{"compound": "amorphous SiO2 bearing 4.1 OH groups per square nanometer", "system": "Sb atom (in C2H5OSb; bonded to O, and to 2 O of the surface) of the adsorbed product of the step O-H* + O-Sb(OEt)2* → (O)2Sb(OEt)* + EtOH (earlier: Sb(OEt)3 binds at O-H and loses OEt as EtOH), coverage 0.69 × 10¹⁴ cm⁻²", "method": "r2SCAN on r2SCAN+rVV10 geometries", "remark": "one small patch, and a learned potential made the glass; the surface is metastable, as it has a lower form; the product may have lower forms; less sure, as electrons probably drifted into a level that the hole pulls down", "QTAIM charge of Sb in the presence of the core hole, including the hole's charge [e]": 2.41, "screening electrons gained by the adsorbate with the core hole (Bader count, which overstates charge transfer)": 0.36}